Computed values

With r2SCAN meta-GGA, we obtain for Na2BaSnCl6 (R3, no. 146) an electron effective mass of 1.18 m_0.
Calculations on Al5P2As2Sb (Imm2, no. 44) (at 6 GPa) with M06-2X yield a calculated band gap Eg of 3.6 eV.